DFT results

Formula; Method; Remark; Adsorption Gibbs free energy ΔG_ads(T, p) at T = 200 °C and p = 10 Pa, harmonic approximation [eV]; Adsorption Gibbs free energy ΔG_ads(T, p) at T = 300 °C and p = 10 Pa, harmonic approximation [eV]; Adsorption Gibbs free energy ΔG_ads(T, p) at T = 400 °C and p = 10 Pa, harmonic approximation [eV]
HN(CH3)2 adsorbed on the Mo (111) facet; RPBE//rev-vdW-DF2; the same calculation in rev-vdW-DF2 missed its lab check on binding energies; 0.61; 0.85; 1.09